Computed values

DFT (PBEsol) predicts that HfMo₂NbN₄ (space group Pmm2, no. 25) has a bulk modulus of 337 GPa.
DFT (PBEsol) predicts that monoclinic BaCO₃ has a bulk modulus of 52 GPa. Measurements on BaCO3 (witherite, Pnma) find a bulk modulus of 50 GPa (isothermal, pressure derivative assumed 4, DAC compression).